Simulation summary

Si-site K (K_Si) in Si2CN4 [Aea2] was studied in DFT-HSE06, where its ZPL of the conduction-band-to-defect transition (initial charge state -2) equals 3.05 eV, its reorganisation energy λ for electron capture by a centre of charge -2 equals 1.09 eV, its average vibrational quantum for electron capture by a centre of charge -2 equals 101 meV, its Huang–Rhys factor S (lower bound, electron capture, q = -2) equals 10.7, its classical nonradiative multiphonon (NMP) barrier for electron capture in charge state -2 equals 0.88 eV and its vertical emission energy for radiative electron capture by the -2 state equals 1.96 eV.